1. volume diffusion of aluminum in rhodium: DFT (r2SCAN) (remark: this method missed its lab check) ΔE_sub of Al relative to the most stable Al state there 0.00 eV, energy of the Al_Rh–V_Rh pair relative to the most stable Al state there 1.77 eV